Simulation summary

At the DD-RSH-CAM level, a selenium vacancy defect in HgCd3Se4 [#215] shows a (+2/0) defect level above the top of the valence band of 1.22 eV and a (+2/0) defect level below the bottom of the conduction band of 0.22 eV.
According to hybrid DFT (HSE06), the (0001) surface plane of BaZn(CO3)F2 [#176] (terminated by F over Ba, from the bulk band edges) has an electron affinity χ of -0.1 eV.